Simulation summary

| Formula | Space group | Case | observed | Theory | Result |
|---|---|---|---|---|---|
| SrMg3SnN4 | Cm | - | - | r2SCAN | unit cell dimension a 12.08 angstrom; b-axis length 3.453 angstrom; c lattice constant 8.530 angstrom; calculated density 4.379 g cm⁻³; avg. NN distance r_NN 2.122 angstrom; cell angle beta (conventional cell) 134.4 degrees |
| SnGe4Se4Te | R3m, rhombohedral | under biaxial strain of +0.75% in the (0001) plane | - | r2SCAN | unit cell dimension a 4.059 angstrom; c lattice constant 53.71 angstrom; calculated density 5.543 g cm⁻³; avg. NN distance r_NN 2.717 angstrom; minimum first-shell coordination distance d_min of Se 2.668 angstrom; largest Se–ligand distance in the first coordination shell 3.164 angstrom |
| NaInTiF6 | P312 | - | - | r2SCAN | unit cell dimension a 5.674 angstrom; calculated density 3.227 g cm⁻³; avg. NN distance r_NN 2.020 angstrom |
| O (oxygen) | Cmme, orthorhombic | - | O2 (solid): density = 1.36 g/cm³ | HSE06+D3 | unit cell dimension a 2.994 angstrom; calculated density 2.091 g cm⁻³ |
| Ge2Si2C | R3m | -1.2% biaxial strain in the (0001) plane | - | r2SCAN | unit cell dimension a 3.562 angstrom; c lattice constant 45.32 angstrom; calculated density 4.269 g cm⁻³; avg. NN distance r_NN 2.133 angstrom; minimum first-shell coordination distance d_min of Si 1.881 angstrom; largest Si–ligand distance in the first coordination shell 2.369 angstrom |
| Re-Ga compound Re5Ga | Cmmm, orthorhombic | under biaxial strain of +1.5% in the (100) plane | - | r2SCAN | unit cell dimension a 3.916 angstrom; b-axis length 11.20 angstrom; c lattice constant 4.066 angstrom; calculated density 18.64 g cm⁻³; avg. NN distance r_NN 2.673 angstrom; minimum first-shell coordination distance d_min of Re 2.599 angstrom |
| CdAs2 (cadmium diarsenide) | I4_122, tetragonal | - | a = 7.95, c = 4.67 Å (powder, X-ray diffraction), density = 5.88 g/cm³ (tetragonal) | r2SCAN | unit cell dimension a 8.051 angstrom; c lattice constant 4.712 angstrom; calculated density 5.704 g cm⁻³; avg. NN distance r_NN 2.537 angstrom; As–neighbour distance averaged over the 4 closest atoms 2.584 angstrom |
| ordered Sn0.125Si0.875 | I-42m, tetragonal | pressurized to 4 GPa | - | r2SCAN | unit cell dimension a 5.500 angstrom; c lattice constant 10.98 angstrom; calculated density 3.153 g cm⁻³; avg. NN distance r_NN 2.349 angstrom; minimum first-shell coordination distance d_min of Sn 2.528 angstrom; largest Sn–ligand distance in the first coordination shell 2.528 angstrom |
| Al2In2P3As | Fmm2, orthorhombic | - | - | r2SCAN | unit cell dimension a 8.089 angstrom; b-axis length 8.116 angstrom; c lattice constant 11.49 angstrom; calculated density 3.977 g cm⁻³; avg. NN distance r_NN 2.437 angstrom; In–neighbour distance averaged over the 4 closest atoms 2.559 angstrom |
| SnGe4Si | P3m1 | - | - | r2SCAN | unit cell dimension a 4.087 angstrom; c lattice constant 10.05 angstrom; calculated density 4.993 g cm⁻³; avg. NN distance r_NN 2.462 angstrom |
| yttrium gallium nitride Y2GaN3 | Immm, orthorhombic | - | - | r2SCAN | unit cell dimension a 3.306 angstrom; b-axis length 4.852 angstrom; c lattice constant 9.795 angstrom; calculated density 6.120 g cm⁻³; avg. NN distance r_NN 2.273 angstrom; Ga–neighbour distance averaged over the 6 closest atoms 2.298 angstrom |
| Ca2SrNSb | P4/mmm, tetragonal | - | - | HSE06 | unit cell dimension a 4.891 angstrom; c lattice constant 5.148 angstrom; calculated density 4.094 g cm⁻³; avg. NN distance r_NN 2.674 angstrom |